{"compound": "Ag3Te", "space_group": "Pm-3m", "system": "Pb(Ag), on 1 of 24 sublattice sites", "method": "DFT-r2SCAN", "remark": "doubtful", "substitution energy [eV]": 0.27}
{"compound": "Ca2MgCu4", "space_group": "I4/mcm", "system": "Sc(Mg), on 1 of 4 sublattice sites", "method": "DFT-r2SCAN", "substitution energy [eV]": -0.15}
{"compound": "NbAs2", "space_group": "C2/m", "system": "Ni(As) (8-fold site), on 1 of 24 sublattice sites", "method": "DFT-PBEsol", "substitution energy [eV]": 2.34}
{"compound": "Mo", "space_group": "Im-3m", "system": "Na substituting for Mo, 1 in 32", "method": "optB88-vdW", "remark": "doubtful: it includes the strain energy of another functional's geometry", "substitution energy [eV]": 2.66}
{"compound": "BaPt4Ge12", "space_group": "Im-3", "system": "Ag(Pt), on 1 of 8 sublattice sites", "method": "PET-MAD-S 1.6 (machine-learned potential)", "substitution energy [eV]": 1.95}
{"compound": "Y3Ag2Al", "space_group": "P4/mmm", "system": "Pb(Ag), on 1 of 8 sublattice sites", "method": "DFT-r2SCAN", "substitution energy [eV]": -0.56}
{"compound": "Bi2Si3O9", "space_group": "P63/m", "system": "Sr(Bi), on 1 of 4 sublattice sites", "method": "DFT-HSE06", "substitution energy [eV]": -2.12}
{"compound": "MoCrC2", "space_group": "P-3m1", "system": "Ni(Cr) (site 1 of 2), on 1 of 8 sublattice sites", "method": "DFT-r2SCAN", "substitution energy [eV]": 1.78}
{"compound": "V5Mn6Ga", "space_group": "C2/m", "system": "Sn substituting for V (site 2 of 3), 1 in 10", "method": "r2SCAN+rVV10", "remark": "doubtful: it includes the strain energy of another functional's geometry", "substitution energy [eV]": 0.21}
{"compound": "Sc4Sb3Se", "space_group": "Cmmm", "system": "Sn(Sb) (site 1 of 2), on 1 of 12 sublattice sites", "method": "r2SCAN+SOC", "remark": "doubtful: it includes the strain energy of another functional's geometry", "substitution energy [eV]": 0.95}
{"compound": "NbOI3", "space_group": "C2", "system": "vanadium-on-Nb substitution, on 1 of 6 sublattice sites", "method": "rVV10", "substitution energy [eV]": 1.03}
{"compound": "Nb4IrPd3Si4", "space_group": "Pm", "system": "Ga(Si) (site 4 of 4), on 1 of 8 sublattice sites", "method": "DFT-HSE06", "substitution energy [eV]": 0.95}
{"compound": "In5P2AsSb2", "space_group": "Cm", "system": "O(P), on 1 of 6 sublattice sites", "method": "DFT-HSE06", "substitution energy [eV]": -0.18}
{"compound": "ScZrRh2", "space_group": "Fm-3m", "system": "In substituting for Zr, 1 in 8", "method": "DFT-PBEsol", "substitution energy [eV]": 0.25}
{"compound": "MgLa3AlS7", "space_group": "P63", "system": "Se(S) (site 3 of 3), on 1 of 14 sublattice sites", "method": "optB88-vdW", "remark": "doubtful: it includes the strain energy of another functional's geometry", "substitution energy [eV]": 0.67}
{"compound": "orthorhombic perovskite ScAlO3", "system": "Rh(Sc), on 1 of 8 sublattice sites", "method": "DFT-PBEsol", "substitution energy [eV]": 8.41}